Computed values

## H3 Sc1 Te3 Y2 in #189, gap: G0W0, wavelength: 480, thickness: 500
r2SCAN+rVV10 results
theoretical Kane energy parameter of the lowest vertical band-to-band transition: 7.48 eV

## Se3 Sn1 Ti1 in #62, gap: HSE06, wavelength: 589, thickness: 500
r2SCAN+rVV10 results
theoretical Kane energy parameter of the lowest vertical band-to-band transition: 0.01 eV

## Ge2 K2 O7 Sn1 in #15, gap: HSE06, wavelength: 589, thickness: 500
r2SCAN results
theoretical Kane energy parameter of the lowest vertical band-to-band transition: 0.77 eV

## AlSeCl in Pnnm, gap: G0W0, wavelength: 589, thickness: 500
r2SCAN+rVV10 results
theoretical Kane energy parameter of the lowest vertical band-to-band transition: 0.00 eV